{"formula": "In6AlAsSb6", "sg": "Imm2, no. 44", "xc": "HISS", "direction-averaged hole mass mh (harmonic mean) [mₑ]": 0.228}
{"formula": "Cu3TaSe3Te", "sg": "R3m, no. 160", "xc": "DD-RSH-CAM", "calculated VBM–CBM gap [eV]": 2.51}
{"formula": "CuPd2", "sg": "I4/mmm, no. 139", "xc": "r2SCAN", "Debye characteristic temperature from elastic data [K]": 313.9}
{"formula": "CuAuF4", "sg": "C2/m, no. 12", "xc": "vdW-DF2", "remark": "doubtful: the cell and its end members may not have kept one structure", "formation energy referenced to the Cmce phases of AuF2 and CuF2 [meV/atom]": 16.54}
{"formula": "Nb10SnPb", "sg": "C2/m, no. 12", "case": "[100] axis strained by -2.25%, remaining dimensions unchanged", "xc": "PET-OMAD-S (machine-learned potential)", "lowest q = 0 optical phonon frequency ν_opt (minus sign if imaginary) [cm-1]": 71.31}
{"formula": "Fe2Pd3Cu", "sg": "P4/mmm, no. 123", "case": "using the Fe2Pd3Au cell parameters", "xc": "r2SCAN+SOC", "net spin moment [μ_B/atom]": 1.21}
{"formula": "Zr2TiHfO8", "sg": "C222, no. 21", "xc": "r2SCAN", "average volume per atom [Å³/atom]": 13.5}
{"formula": "CdHg5S4Te2", "sg": "P3m1", "xc": "r2SCAN", "remark": "without LO-TO splitting", "highest Γ-point phonon frequency [cm-1]": 273}
{"formula": "MgZnSn", "sg": "P63mc, no. 186", "xc": "PET-MAD-S 1.6 (machine-learned potential)", "stiffness matrix element C44 [GPa]": 21.12, "Poisson's ratio from the Hill-averaged bulk and shear moduli": 0.306, "aggregate compressional wave velocity VP [km s⁻¹]": 3.985, "polycrystalline shear wave velocity [km s⁻¹]": 2.108, "Debye characteristic temperature from elastic data [K]": 254.2}
{"formula": "Sr2GeSe3", "sg": "P-3m1", "xc": "PBEsol", "stiffness matrix element C33 [GPa]": 81.49, "stiffness matrix element C44 [GPa]": 43.84, "Poisson's ratio from the Hill-averaged bulk and shear moduli": 0.249, "aggregate compressional wave velocity VP [km s⁻¹]": 4.320, "polycrystalline shear wave velocity [km s⁻¹]": 2.496, "Debye characteristic temperature from elastic data [K]": 274.4}
{"formula": "Sn2Te2SeS", "sg": "Pm, no. 6", "xc": "r2SCAN", "average Sn-site bond length (6 nearest neighbors) [Å]": 2.810}
{"formula": "Zr3IrNi2Zn3", "sg": "P-62m, no. 189", "xc": "BEEF-vdW", "average volume per atom [Å³/atom]": 16.4}
{"formula": "LiCuSc2Se4", "sg": "I-42m, no. 121", "xc": "HSE06", "average volume per atom [Å³/atom]": 25.4}
{"formula": "Nb3Cu", "sg": "Pm-3n, no. 223", "xc": "PBEsol", "Poisson's ratio from the Hill-averaged bulk and shear moduli": 0.327, "aggregate compressional wave velocity VP [km s⁻¹]": 5.642, "polycrystalline shear wave velocity [km s⁻¹]": 2.861, "Debye characteristic temperature from elastic data [K]": 377.4}
{"formula": "ZrPb2", "sg": "Cmcm, no. 63", "xc": "PBEsol", "Debye characteristic temperature from elastic data [K]": 201.5}
{"formula": "AgIn2S3I", "sg": "Cm", "xc": "r2SCAN+SOC", "ΔEf [eV atom⁻¹]": -0.66}
{"formula": "Zr4AlAsN2", "sg": "P-6m2", "xc": "r2SCAN", "phonon contribution to the basal-plane electrical resistivity at room temperature [micro-ohm cm]": 44.21, "ρph(300 K) along c [micro-ohm cm]": 68.53, "λe-ph": 0.453, "electron MFP at room temperature [nm]": 5.382}
{"formula": "Pd2CuSn4", "sg": "R-3m, no. 166", "xc": "MACE-MPA-0 (machine-learned potential)", "remark": "without LO-TO splitting", "highest Γ-point phonon frequency [cm-1]": 191}
{"formula": "CaInAlCl4F2", "sg": "C2", "xc": "PBEsol", "ΔEf [eV atom⁻¹]": -2.22}
{"formula": "LaTa2Ge2", "sg": "I4/mmm, no. 139", "xc": "r2SCAN", "phonon contribution to the basal-plane electrical resistivity at room temperature [micro-ohm cm]": 11.85, "ρph(300 K) along c [micro-ohm cm]": 49.04, "λe-ph": 0.180, "electron MFP at room temperature [nm]": 14.48}
{"formula": "InRhTe2", "sg": "R-3m, no. 166", "case": "using the AuRhTe2 cell parameters", "xc": "PBEsol", "basal-plane ρλ [10⁻¹⁶ Ω m²]": 16.51, "c-axis resistivity scaling figure of merit (ρ0λ) [10⁻¹⁶ Ω m²]": 33.60}
{"formula": "half-Heusler NaZnSb", "sg": "F-43m", "xc": "PET-OMat-S (machine-learned potential)", "bulk modulus B [GPa]": 38}
{"formula": "RbAs", "sg": "Cmcm, no. 63", "case": "using the CsAs cell parameters", "xc": "PBEsol", "remark": "doubtful", "average band velocity magnitude at EF [10⁵ m/s]": 4.539}
{"formula": "Pd2InSn", "sg": "P4/mmm, no. 123", "xc": "PBEsol", "average volume per atom [Å³/atom]": 17.6}